Calculated properties

[HSE06] rutile TiO2, N in an interstitial position (remark: a lower state may be missing; a further charge may be stable; this method missed its lab check): highest stable charge state = 3 e, q_min (lowest stable charge state) = -3 e
[PBEsol] H/Si(110) (H-capped everywhere but the reacting site), band of the bend of SiH bonded to three Si (4 modes per cell) at the reacting site before the step Cl* + H* → HCl(g) (at two bonded surface atoms (Ge-Cl and Ge-H)), supercell cross-section 1.3 nm² (remark: not checked against measurements): out-of-plane IR intensity per cell = 1.5 km/mol